Calculated properties

Q: What does DFT (PBEsol) give for rhombohedral CuScSeTe [R3m] (under uniaxial strain of -1.5% in the [11-20] direction)?
A: The strain energy Es is 0.737 meV atom⁻¹ and the uniaxial stress (+ tensile, − compressive) is -0.586 GPa.

Task: estimate the MACE-MPA-0 (machine-learned potential) result for orthorhombic Sc3Mn2IrSnGe2 [Amm2] (under uniaxial strain of +1.5% in the [010] direction).
Answer: strain energy Es 1.000 meV atom⁻¹ and uniaxial stress (+ tensile, − compressive) 1.198 GPa

Q: What does PET-MAD-S 1.6 (machine-learned potential) give for tetragonal SrPbSn2O6 [I-42m] (+1.5% (100) biaxial strain)?
A: The strain energy Es is 5.351 meV atom⁻¹ and the average in-plane stress (σxx + σyy)/2 (tensile > 0) is 4.168 GPa.

Q: What does DFT (PBEsol) give for MgZn5Se2Te4 [P3m1] (+2.25% uniaxial strain along [1-100], other dimensions held)?
A: The strain energy Es is 3.057 meV atom⁻¹ and the uniaxial stress (+ tensile, − compressive) is 1.729 GPa.

Task: estimate the PET-MAD-S 1.6 (machine-learned potential) result for monoclinic Pb3Te2Br2 [C2/m] (-0.75% (001) biaxial strain).
Answer: strain energy Es 0.624 meV atom⁻¹ and average in-plane stress (σxx + σyy)/2 (tensile > 0) -0.346 GPa

Q: What does DFT (PBEsol) give for orthorhombic BaMgF4 [Cmcm] (under uniaxial strain of +1% in the [010] direction)?
A: The strain energy Es is 0.083 meV atom⁻¹ and the uniaxial stress (+ tensile, − compressive) is 0.625 GPa.

Q: What does DFT (PBEsol) give for monoclinic UCd2O5 [C2/c] (+2% (001) biaxial strain)?
A: The strain energy Es is 3.479 meV atom⁻¹ and the average in-plane stress (σxx + σyy)/2 (tensile > 0) is 2.006 GPa.

Q: What does SevenNet-l3i5 (machine-learned potential) give for AlIn2N2P [P3m1] (+3.38% shear strain between [11-20] and [1-100])?
A: The strain energy Es is 1.990 meV atom⁻¹ and the shear component of the stress tensor is 1.140 GPa.

Q: What does DFT (PBEsol) give for UNi5 [F-43m] (+4.5% biaxial strain in the (111) plane)?
A: The strain energy Es is 48.92 meV atom⁻¹ and the average in-plane stress (σxx + σyy)/2 (tensile > 0) is 13.09 GPa.

Task: estimate the MACE-MPA-0+D3(BJ) (machine-learned potential) result for tetradymite-type Bi2Te2Se (under uniaxial strain of -0.75% in the [1-100] direction).
Answer: strain energy Es 0.235 meV atom⁻¹ and uniaxial stress (+ tensile, − compressive) -0.322 GPa

Task: estimate the PET-MAD-S 1.6+D3(BJ) (machine-learned potential) result for triclinic As2S3 [P-1] (under uniaxial strain of +1.5% in the [010] direction).
Answer: strain energy Es 0.394 meV atom⁻¹ and uniaxial stress (+ tensile, − compressive) 0.277 GPa

Task: estimate the PET-MAD-S 1.6 (machine-learned potential) result for monoclinic Ca3Ga4Si2 [C2/m] (under uniaxial strain of -2% in the [100] direction).
Answer: strain energy Es 2.188 meV atom⁻¹ and uniaxial stress (+ tensile, − compressive) -1.649 GPa

Q: What does SevenNet-0 (machine-learned potential) give for monoclinic NiAgCu2 [P2/m] (-1% (100) biaxial strain)?
A: The strain energy Es is 1.842 meV atom⁻¹ and the average in-plane stress (σxx + σyy)/2 (tensile > 0) is -2.303 GPa.

Task: estimate the DFT-LDA result for tetragonal ordered PbSe0.5S0.5 [P4/mmm] (+0.75% (001) biaxial strain).
Answer: strain energy Es 1.473 meV atom⁻¹ and average in-plane stress (σxx + σyy)/2 (tensile > 0) 1.204 GPa

Task: estimate the PET-OMat-S (machine-learned potential) result for monoclinic Cu2Ni3Sn2 [C2/m] ((001) plane strained biaxially by +1.5%, remaining dimensions unchanged).
Answer: strain energy Es 4.835 meV atom⁻¹ and average in-plane stress (σxx + σyy)/2 (tensile > 0) 3.094 GPa

Q: What does PET-OMat-S (machine-learned potential) give for hexagonal LiS [P63/mmc] (+3% (0001) biaxial strain)?
A: The strain energy Es is 7.690 meV atom⁻¹ and the average in-plane stress (σxx + σyy)/2 (tensile > 0) is 2.411 GPa.

Q: What does PET-MAD-S 1.6+D3(BJ) (machine-learned potential) give for LiAgB2S4 [I-4] (+2.25% shear strain between [110] and [001])?
A: The strain energy Es is 1.115 meV atom⁻¹ and the shear component of the stress tensor is 1.031 GPa.

Q: What does PET-OMat-S+D3(BJ) (machine-learned potential) give for monoclinic Y2Si2O7 [P21/m] ((001) plane strained biaxially by +2%, remaining dimensions unchanged)?
A: The strain energy Es is 8.580 meV atom⁻¹ and the average in-plane stress (σxx + σyy)/2 (tensile > 0) is 5.068 GPa.

Task: estimate the EAM (force field) result for orthorhombic TiAl3Cu12 [Fmm2] (under uniaxial strain of +1% in the [100] direction) (remark: doubtful: it relaxed to a cell whose proportions differ from the given one's by over 8%).
Answer: strain energy Es 0.490 meV atom⁻¹ and uniaxial stress (+ tensile, − compressive) 1.185 GPa

Q: What does r2SCAN meta-GGA give for tetragonal Pb5S2SeTe2 [I4mm] (+3% (110) biaxial strain)?
A: The strain energy Es is 14.21 meV atom⁻¹ and the average in-plane stress (σxx + σyy)/2 (tensile > 0) is 2.251 GPa.

Task: estimate the GAM result for cubic TaMnCoAl [F-43m] (+2.4% (110) biaxial strain).
Answer: strain energy Es 18.24 meV atom⁻¹ and average in-plane stress (σxx + σyy)/2 (tensile > 0) 9.412 GPa

Task: estimate the r2SCAN+D3(BJ) result for triclinic C3H5N9 [P-1] (-1.5% (001) biaxial strain).
Answer: strain energy Es 0.671 meV atom⁻¹ and average in-plane stress (σxx + σyy)/2 (tensile > 0) -0.842 GPa

Task: estimate the DFT-LDA result for trigonal Hg3ZnS2Te2 [P3m1] (-1.2% (0001) biaxial strain).
Answer: strain energy Es 2.657 meV atom⁻¹ and average in-plane stress (σxx + σyy)/2 (tensile > 0) -1.153 GPa

Task: estimate the PET-OMAD-S (machine-learned potential) result for C14 YOs2 (+3.6% (0001) biaxial strain).
Answer: strain energy Es 32.25 meV atom⁻¹ and average in-plane stress (σxx + σyy)/2 (tensile > 0) 8.224 GPa